rev-vdW-DF2 gives a 5-layer stack of BN in Ab Ca Ab Ca Ac stacking (sites lettered from the bottom, anions in capitals) (remark: not checked against measurements) a lattice constant (fixed at the lone layer's) of 2.509 Å, an interlayer binding energy (per interface) of 21.30 meV/Å², an electrostatic potential step (vacuum above minus below) of -138.2 mV and an out-of-plane 2D polarization (positive upward) of -1.224 pC/m.
optB86b-vdW predicts that an antiparallel bilayer of Bi2Se3 on InSe sliding from AbbA BaCbA to AbbA CbAcB stacking (sites lettered from the bottom, anions in capitals, strained to a common lattice) (remark: not checked against measurements) has a lattice constant of 4.083 Å, a change in the electrostatic potential step (vacuum above minus below) of -22.2 mV and a switchable 2D polarization (half the magnitude of the change in the vertical dipole per area) of 0.098 pC/m.
DFT (LDA) gives a stack of MoSe2, WSe2 and WSe2 (bottom to top) in AbA BcB CaC stacking (sites lettered from the bottom, anions in capitals, strained to a common lattice) (remark: not checked against measurements) a lattice constant of 3.250 Å, an electrostatic potential step (vacuum above minus below) of -87.9 mV and an out-of-plane 2D polarization (positive upward) of -0.778 pC/m.
optB86b-vdW gives a bilayer of MoSSe (Se-Mo-S from the bottom) on MoSSe (S-Mo-Se from the bottom) sliding from AbA BcB to AbA CaC stacking (sites lettered from the bottom, anions in capitals) (remark: not checked against measurements) a lattice constant (fixed at the lone layer's) of 3.225 Å, a change in the electrostatic potential step (vacuum above minus below) of 75.8 mV, a switchable 2D polarization (half the magnitude of the change in the vertical dipole per area) of 0.336 pC/m, a 2D elastic constant C11 of one layer of 127.1 N/m and a 2D elastic constant C12 of one layer of 28.4 N/m.
DFT (LDA) predicts that a 4-layer stack of InSe in AbbA BccB CaaC AbbA stacking (sites lettered from the bottom, anions in capitals) (remark: not checked against measurements) has a lattice constant (fixed at the lone layer's) of 3.951 Å, an electrostatic potential step (vacuum above minus below) of -33.9 mV and an out-of-plane 2D polarization (positive upward) of -0.300 pC/m.
r2SCAN+rVV10 gives a 5-layer stack of WS2 in AbA BcB CaC AbA BaB stacking (sites lettered from the bottom, anions in capitals) a lattice constant (fixed at the lone layer's) of 3.173 Å.
optB86b-vdW gives a 4-layer stack of MoSi2N4 in AbBcBbA BcCaCcB AbBcBbA BcCaCcB stacking (sites lettered from the bottom, anions in capitals) (remark: not checked against measurements) a lattice constant (fixed at the lone layer's) of 2.903 Å, an interlayer binding energy (per interface) of 26.88 meV/Å², an electrostatic potential step (vacuum above minus below) of 137.2 mV and an out-of-plane 2D polarization (positive upward) of 1.215 pC/m.
optB86b-vdW gives a bilayer of α-In2Se3-type In2S3 (fourfold side down) on α-In2Se3-type In2S3 (fourfold side up) sliding from AcBbA BcCaB to AcBbA CaAbC stacking (sites lettered from the bottom, anions in capitals) (remark: not checked against measurements; a layer's own planes slip at some shifts, so it may keep its form only by symmetry) a lattice constant (fixed at the lone layer's) of 3.882 Å, a change in the electrostatic potential step (vacuum above minus below) of -21.8 mV and a switchable 2D polarization (half the magnitude of the change in the vertical dipole per area) of 0.097 pC/m.
optB86b-vdW gives a stack of α-In2Se3 (fourfold side up), α-In2Se3 (fourfold side down) and α-In2Se3 (fourfold side down) (bottom to top) in AcBbA BcCaB CaAbC stacking (sites lettered from the bottom, anions in capitals) (remark: not checked against measurements) a lattice constant (fixed at the lone layer's) of 4.047 Å.
optB86b-vdW predicts that a 5-layer stack of H-MoTe2 in AbA BcB AbA BcB AbA stacking (sites lettered from the bottom, anions in capitals) (remark: not checked against measurements) has a lattice constant (fixed at the lone layer's) of 3.518 Å, an interlayer binding energy (per interface) of 24.93 meV/Å², an electrostatic potential step (vacuum above minus below) of 0.0 mV and an out-of-plane 2D polarization (positive upward) of 0.000 pC/m.
rev-vdW-DF2 gives a 4-layer stack of GaSe in AbbA BccB CaaC AbbA stacking (sites lettered from the bottom, anions in capitals) (remark: not checked against measurements) a lattice constant (fixed at the lone layer's) of 3.783 Å, an interlayer binding energy (per interface) of 15.64 meV/Å², an electrostatic potential step (vacuum above minus below) of -71.7 mV and an out-of-plane 2D polarization (positive upward) of -0.635 pC/m.
r2SCAN+rVV10 predicts that bilayer MoSe2 (0° twist, sliding from AbA BcB to AbA CaC) (at +1% biaxial strain, sites lettered from the bottom, anions in capitals) (remark: not checked against measurements) has a lattice constant (fixed at the lone layer's with this strain) of 3.335 Å, a change in the electrostatic potential step (vacuum above minus below) of 102.9 mV, a switchable 2D polarization (half the magnitude of the change in the vertical dipole per area) of 0.456 pC/m, an interlayer binding energy of 21.02 meV/Å², a sliding barrier of 15.85 meV per unit cell and a sliding barrier per area of 1.645 meV/Å².
r2SCAN+rVV10 gives a parallel bilayer of CdI2-type ZnCl2 on H-MoTe2 sliding from AbA BcA to AbA CaB stacking (sites lettered from the bottom, anions in capitals, strained to a common lattice) (remark: not checked against measurements) a lattice constant of 3.533 Å, a biaxial strain of the H-MoTe2 layer of -0.1 %, a biaxial strain of the CdI2-type ZnCl2 layer of 0.17 %, a change in the electrostatic potential step (vacuum above minus below) of 21.2 mV, a switchable 2D polarization (half the magnitude of the change in the vertical dipole per area) of 0.094 pC/m and an interlayer binding energy (in AbA BcA stacking) of 15.44 meV/Å².
DFT (LDA) predicts that a bilayer of α-In2Se3-type Ga2Se3 (fourfold side up) on α-In2Se3-type Ga2Se3 (fourfold side down) sliding from AbBcA BcAaB to AbBcA CaBbC stacking (sites lettered from the bottom, anions in capitals) (remark: not checked against measurements) has a lattice constant (fixed at the lone layer's) of 3.736 Å and a peak interlayer shear stress (out of AbBcA BcAaB stacking) of 462 MPa.
optB86b-vdW gives an antiparallel bilayer of PtSe2 sliding from AbC AcB to AbC BaC stacking (at -4% biaxial strain, sites lettered from the bottom, anions in capitals) (remark: not checked against measurements) a lattice constant (fixed at the lone layer's with this strain) of 3.561 Å, a change in the electrostatic potential step (vacuum above minus below) of -144.5 mV, a switchable 2D polarization (half the magnitude of the change in the vertical dipole per area) of 0.640 pC/m, a 2D elastic constant C11 of one layer of 76.2 N/m and a 2D elastic constant C12 of one layer of 26.2 N/m.
DFT (LDA) gives a 0°-twist heterobilayer with HfSe2 above GaSe shifted laterally from AbbA BcA to AbbA CaB stacking (sites lettered from the bottom, anions in capitals, strained to a common lattice) (remark: not checked against measurements) a lattice constant of 3.691 Å, a change in the electrostatic potential step (vacuum above minus below) of 136.6 mV, a switchable 2D polarization (half the magnitude of the change in the vertical dipole per area) of 0.605 pC/m, a sliding barrier (out of AbbA BcA stacking) of 26.02 meV per unit cell, a sliding barrier per area (out of AbbA BcA stacking) of 2.205 meV/Å² and a sliding barrier (out of AbbA CaB stacking) of 4.90 meV per unit cell.
DFT (LDA) predicts that a parallel bilayer van der Waals heterostructure of HfSe2 on ZrSe2 undergoing interlayer sliding from AbC AbC to AbC BcA (sites lettered from the bottom, anions in capitals, strained to a common lattice) (remark: not checked against measurements) has a lattice constant of 3.691 Å.
rev-vdW-DF2 predicts that a bilayer of WSSe (S-W-Se from the bottom) on WSSe (Se-W-S from the bottom) sliding from AbA BaB to AbA CbC stacking (sites lettered from the bottom, anions in capitals) (remark: not checked against measurements) has a lattice constant (fixed at the lone layer's) of 3.234 Å.
r2SCAN+rVV10 gives a 5-layer stack of WSe2 in AbA CaC AbA CaC AcA stacking (sites lettered from the bottom, anions in capitals) a lattice constant (fixed at the lone layer's) of 3.303 Å.
rev-vdW-DF2 predicts that bilayer MoS2 (0° twist, sliding from AbA BcB to AbA CaC) (at +4% biaxial strain, sites lettered from the bottom, anions in capitals) (remark: not checked against measurements) has a lattice constant (fixed at the lone layer's with this strain) of 3.290 Å, a change in the electrostatic potential step (vacuum above minus below) of 150.8 mV, a switchable 2D polarization (half the magnitude of the change in the vertical dipole per area) of 0.668 pC/m, a 2D elastic constant C11 of one layer of 102.9 N/m and a 2D elastic constant C12 of one layer of 25.0 N/m.
rev-vdW-DF2 predicts that a bilayer of H-MoSTe (S-Mo-Te from the bottom) on MoSe2 sliding from AbA BcB to AbA CaC stacking (sites lettered from the bottom, anions in capitals, strained to a common lattice) (remark: not checked against measurements) has a lattice constant of 3.317 Å, a change in the electrostatic potential step (vacuum above minus below) of 152.4 mV and a switchable 2D polarization (half the magnitude of the change in the vertical dipole per area) of 0.675 pC/m.
rev-vdW-DF2 predicts that an antiparallel bilayer of PtS2 on H-MoTe2 sliding from AbA BaC to AbA CbA stacking (sites lettered from the bottom, anions in capitals, strained to a common lattice) (remark: not checked against measurements) has a lattice constant of 3.535 Å, a change in the electrostatic potential step (vacuum above minus below) of -73.3 mV and a switchable 2D polarization (half the magnitude of the change in the vertical dipole per area) of 0.324 pC/m.
DFT-PBEsol predicts that a single layer of Ga2S3 adopting an α-In2Se3-type lattice (at +2% biaxial strain, relaxed from a polar start, fourfold metal below and sixfold above) (remark: not checked against measurements) has a lattice constant of 3.658 Å, a thickness between its outer atomic planes of 5.84 Å, a height of the middle anion above the metals' mean of 0.344 Å, an out-of-plane 2D polarization (positive upward) of -12.63 pC/m, an electrostatic potential step (vacuum above minus below) of -1.426 V and a mean in-plane 2D stress (positive if tensile) of 2.71 N/m.
r2SCAN+rVV10 predicts that an antiparallel-stacked HfSe2 bilayer (interlayer sliding, AbC AcB → AbC BaC) (at +2% biaxial strain, sites lettered from the bottom, anions in capitals) (remark: not checked against measurements) has a lattice constant (fixed at the lone layer's with this strain) of 3.823 Å, a change in the electrostatic potential step (vacuum above minus below) of -93.1 mV, a switchable 2D polarization (half the magnitude of the change in the vertical dipole per area) of 0.412 pC/m, an interlayer binding energy of 15.75 meV/Å², a sliding barrier of 13.50 meV per unit cell and a sliding barrier per area of 1.066 meV/Å².